Simulation summary

## reaction AlH3(N(CH3)3)* → AlH2(N(CH3)3)* + H* on Ir(111) precovered with 1.9 hfac per nm², 1.61 nm² cell, hfac: hexafluoroacetylacetonate
rev-vdW-DF2 results
remark: this method missed its lab check on clean surfaces' barriers; it may split as it lands
activation barrier relative to the adsorbed reactant: 0.15 eV

## substitutional Mg at the Σ5(310)[001] symmetric tilt grain boundary in fcc Cu, 1 Mg atom per 0.20 nm² of GB, loaded normal to the GB at 0 K, lateral dimensions fixed, 40-site bicrystal, minimum width 3.6 Å, GB spacing 12 Å, strain relative to the clean bicrystal length, tension positive
DFT (PBEsol) results
remark: not fully relaxed
normal stress σn (ε = 21%): 11.3 GPa
normal stress σn (ε = 24%): 11.4 GPa
normal stress σn (ε = 27%): 11.1 GPa

## Si, Cu in an interstitial position (Cu(i)), charge 0, spin 1/2, about Td symmetry, nucleus: Cu with 10 Si at 2.42 to 2.76 Å, part of the defect and with the most spin
r2SCAN on HSE06 geometries results
remark: transition-metal guests' couplings missed their lab check; probably depends on the cell's size
⁶³Cu isotropic hyperfine constant: 1495 MHz
anisotropic part (A∥ − A_iso)/2 of the ⁶³Cu hyperfine interaction: 0.00 MHz

## substitutional Mn at a lattice site 0.8 Å below the stepped Ru(10-15) surface
BEEF-vdW on rescaled rev-vdW-DF2 geometries results
remark: the same calculation in rev-vdW-DF2 missed its lab check on pure metals; its moment differs between functionals, so its structure may too
substitutional formation energy referenced to a free Mn atom and solid Ru: -3.65 eV
segregation energy E_seg with respect to the same type of site at a depth of 3.9 Å (negative if this site is favoured): -0.31 eV